DFT results

crystal	symmetry	measured	functional	result
Ba₂FeWO₆	P4mm	-	HSE06	computed lowest direct bandgap 2.07 eV; density ρ 7.30 g/cm^3
CsTlFe₂Se₄	Cm	-	HSE06	computed lowest direct bandgap 2.11 eV
B2H6	Cmce	-	HSE06	computed lowest direct bandgap 6.12 eV
Mn₃(BO₃)₂	Cc	Mn3(BO3)2 (jimboite, Pnnm): density 3.98 g/cm³ (measured specific gravity)	HSE06	computed lowest direct bandgap 4.08 eV; density ρ 3.80 g/cm^3